Computed values

Formula  System  Functional  Remark  NQCC C_Q for ¹⁷O [MHz]  Electric-field-gradient (EFG) asymmetry η
amorphous InGaZnO$_{4}$  O atom (of a hydroxyl; neighbours Ga at 1.92 Å (which has 4 O), In at 2.22 Å (6 O); H at 0.975 Å; 0.97 Å from the defect) at interstitial H (charge -1; as a hydroxyl; nearest metals Ga at 2.4 Å, Zn at 2.7 Å, In at 2.7 Å, Ga at 2.9 Å and Ga at 3.0 Å)  LAK on r²SCAN geometries  such values missed their lab check; a learned potential made the glass; metals trap two of the electrons, and in HSE06 such forms are almost never as stable as charge +1; includes a lasting rearrangement of the glass; the sign means little, as η is near 1  -5.97  0.77